First-principles data

Crystal, Symmetry, System, Method, Remark, Result
GeSn, No. 22, -, GGA-PBE, -, density of states within about 0.2 eV of the Fermi level 0.477 states/eV per atom
antiperovskite AlMn3N, -, -, optB88-vdW, -, density of states within about 0.2 eV of the Fermi level 0.635 states/eV per atom; spin polarisation near the Fermi level -25.31 %; largest spin moment on one atom 0.909 μB
MnSi2, No. 140, -, revPBE, -, density of states within about 0.2 eV of the Fermi level 0.616 states/eV per atom
AgAuPt2, No. 10, -, revPBE, -, density of states within about 0.2 eV of the Fermi level 0.505 states/eV per atom; mean Fermi velocity 6.185 10⁵ m/s
AgAuPd2, No. 225, -, GGA-PBE, doubtful, density of states within about 0.2 eV of the Fermi level 0.525 states/eV per atom; mean Fermi velocity 3.656 10⁵ m/s
CoFeNiPt, No. 47, -, LDA (VWN), -, density of states within about 0.2 eV of the Fermi level 0.776 states/eV per atom; spin polarisation near the Fermi level -49.96 %; largest spin moment on one atom 2.853 μB
K2ZrMoO6, P4/mmm, -, revTPSS, -, density of states within about 0.2 eV of the Fermi level 0.104 states/eV per atom
rutile NbO2, P42/mnm, at 3 GPa, r2SCAN+rVV10, -, density of states within about 0.2 eV of the Fermi level 0.446 states/eV per atom
RuCoNiSi6, P3m1, "+2% uniaxial strain along [1-100], other dimensions held", GGA-PBE, -, density of states within about 0.2 eV of the Fermi level 0.357 states/eV per atom
CuO3Sr2, No. 71, "ε = +1.5% along [010], all other strain components zero", PBEsol+U, -, density of states within about 0.2 eV of the Fermi level 0.121 states/eV per atom
Ta2VC3, Immm, +2.4% biaxial strain in the (100) plane, LDA (VWN), -, density of states within about 0.2 eV of the Fermi level 0.451 states/eV per atom
Ge2Sr, No. 191, -, LDA, -, density of states within about 0.2 eV of the Fermi level 0.422 states/eV per atom; mean Fermi velocity 6.955 10⁵ m/s